Calculated properties

1. clean TiN (100) facet, reaction [C5H8O2]H* + RuO4 → [C5H8O2]ORuO2(OH)* at a full inhibitor layer of pivalic acid (bound by tBuCOOH → C5H9O2* + ½ H2; 3.9 per nm²), simulation cell cross-section 1.78 nm²: r2SCAN+rVV10 (remark: not checked against measurements; an unconfirmed saddle; the reference layer relaxed to a lower form) E_TS relative to the separated reactants 0.43 eV